First-principles data

tetragonal Pt5GaAs [P4/mmm], Ga_As^×, 28-site supercell by r²SCAN -> mean outward shift of the defect site's first shell of neighbours 0.000 Å, largest shift of a host atom 0.016 Å
tetragonal Sr2MgAu4Si3 [P-4m2], Ge_Si (4-fold site), 1/12 substitution by HSE06 -> density of states within about 0.4 eV of the Fermi level 0.319 states/eV per atom